First-principles data

When La2Ir4GeSi3 (P-4m2) (-1.2% biaxial strain in the (001) plane) is calculated with r2SCAN, the strain energy per atom is 4.598 meV atom⁻¹ and the average of the two in-plane principal stresses (tension taken as positive) is -3.366 GPa.
We ran PET-OMat-S (machine-learned potential) on CeAuOS (Cmme) (+5.4% shear strain between [010] and [001]) and found that its strain energy per atom is 2.182 meV atom⁻¹ and its shear stress is 0.727 GPa.
When ScRhPtSn (I-4m2) (biaxially strained by +4.5% in the (110) plane, cell otherwise fixed) is calculated with PET-OMAD-S (machine-learned potential), the strain energy per atom is 68.22 meV atom⁻¹ and the average of the two in-plane principal stresses (tension taken as positive) is 13.18 GPa.
We ran MACE-MPA-0 (machine-learned potential) on rock-salt CaO (biaxial ε∥ = -2.4%, (110) plane) and found that its strain energy per atom is 12.30 meV atom⁻¹ and its average of the two in-plane principal stresses (tension taken as positive) is -6.011 GPa.
When ZrIr2SiGe (I4mm) (under uniaxial strain of -4.5% in the [001] direction) is calculated with PET-MAD-S 1.6 (machine-learned potential), the strain energy per atom is 31.68 meV atom⁻¹ and the uniaxial normal stress (compression negative) is -13.22 GPa.
When Ba4Sr3MgGe4 (Pm) (biaxially strained by +2.25% in the (001) plane, cell otherwise fixed) is calculated with PBEsol (remark: doubtful: two programs disagree under PBEsol), the strain energy per atom is 6.449 meV atom⁻¹.
When In2Ga2PSb3 (P3m1) (biaxial ε∥ = -2.4%, (0001) plane) is calculated with PBEsol, the strain energy per atom is 11.22 meV atom⁻¹ and the average of the two in-plane principal stresses (tension taken as positive) is -2.531 GPa.
When RuGaCl6 (R-3) (biaxial ε∥ = +3%, (0001) plane) is calculated with CHGNet 0.3.0 (machine-learned potential), the strain energy per atom is 2.298 meV atom⁻¹ and the average of the two in-plane principal stresses (tension taken as positive) is 0.607 GPa.